When 1,4-di-tert-butyl-1,4-diazabutadiene adsorbed on bare Cu(111) (molecular adsorption, coverage 0.67 nm⁻²) is calculated with r2SCAN+rVV10, the minimum C-Cu distance between adsorbate C and surface Cu is 2.10 angstrom, the minimum N-Cu distance between adsorbate N and surface Cu is 2.06 angstrom, the largest C-N bond length change upon adsorption is 0.140 angstrom, the largest Δd(C-C) on adsorption is -0.057 angstrom and the largest C-H bond length change upon adsorption is 0.012 angstrom.